First-principles data

formula; symmetry; system; method; remark; vertical photoionization energy (electron release from charge -2) [eV]; vertical emission energy if radiative (hole capture at charge -2) [eV]
HfO2; Pca21; Ti on Hf's site, net spin 1 μB at charge -1 and 2 μB at charge -2; HSE; such energies were too low in their lab check; 1.84; 4.25